Calculated properties

Pd cluster with 5 atoms on θ-TaN(0001), the next N sites being fully occupied by NH, minimum-energy surface-parallel geometry; PBEsol (remark: a lower flat form between the capping groups may have been missed; an idealized termination); shortest Pd-Pd bond length in the cluster 2.53 Å; d_min to surface H 1.93 Å; total Bader charge of the cluster -0.44 e; cluster net spin magnetic moment from Hirshfeld analysis 1.1 μB; adhesion energy relative to the free cluster frozen in its supported geometry (positive = bound) 1.69 eV